Simulation summary

Crystal & Symmetry & Case & Theory & Result \\
\hline
SnGeSi & P3m1 & +1% biaxial strain in the (0001) plane & r²SCAN & lowest ω$_{opt}$(Γ) (< 0 if imaginary) 48.23 cm-1 \\
Ca2CdZn2Te5 & I-4m2 & - & PET-MAD-S 1.6 (machine-learned potential) & lowest ω$_{opt}$(Γ) (< 0 if imaginary) 14.45 cm-1 \\
Mg2Zn2S3Te & Amm2 & -3.6% uniaxial strain along [010] & GGA-PBEsol & lowest ω$_{opt}$(Γ) (< 0 if imaginary) 40.70 cm-1 \\
K2SeSO5 & P1, #1 & - & GGA-PBEsol & lowest ω$_{opt}$(Γ) (< 0 if imaginary) 54.48 cm-1; average high-frequency dielectric constant 2.593; orientationally averaged refractive index in the long-wavelength limit 1.610 \\
MgCdZn$_2$Se$_4$ & Amm2, orthorhombic & - & MACE-MPA-0 (machine-learned potential) & lowest ω$_{opt}$(Γ) (< 0 if imaginary) 38.20 cm-1 \\
PbMgC$_2$O$_6$ & R$\bar{3}$, rhombohedral & - & HISS & lowest ω$_{opt}$(Γ) (< 0 if imaginary) 87.44 cm-1 \\
Mg$_2$Cd$_3$S$_4$Se & R3m, rhombohedral & (10$\bar{1}$0) in-plane biaxial strain of +1.5%, no out-of-plane cell relaxation & GGA-PBEsol & lowest ω$_{opt}$(Γ) (< 0 if imaginary) 27.94 cm-1 \\
IrAuSn$_4$ & P4/mmm, tetragonal & - & PET-OMat-S (machine-learned potential) & lowest ω$_{opt}$(Γ) (< 0 if imaginary) 58.79 cm-1 \\